Computed values

transition-state theory on RPBE//r2SCAN+rVV10 predicts that the reaction Sn-O-H* + Ti(OMe)4 → Sn-O-Ti(OMe)3* + MeOH (next cycle's ligand exchange; following O-H* + SnCl4 → O-SnCl3* + HCl and then O-SnCl3* + H2O → O-SnCl2(OH)* + HCl and then O-SnCl2(OH)* + H2O → O-SnCl(OH)2* + HCl and then O-SnCl(OH)2* + H2O → O-Sn(OH)3* + HCl; the grafted Sn is bonded to one O and one OH of the surface) on α-cristobalite SiO2(101) surface with 4.9 single silanol groups/nm² (1.63 nm² cell) (remark: r2SCAN+rVV10 missed its lab check on barriers; a lower path may exist; other bonds change too; the starting surface has a lower form) has a log10 of the rate constant of crossing the barrier in s⁻¹ (from the adsorbed state, 100 °C) of 3.0, a log10 of the rate constant of crossing the barrier in s⁻¹ (from the adsorbed state, 200 °C) of 5.0, a log10 of the rate constant of crossing the barrier in s⁻¹ (from the adsorbed state, 300 °C) of 6.3 and a log10 of the rate constant of crossing the barrier in s⁻¹ (from the adsorbed state, 400 °C) of 7.2.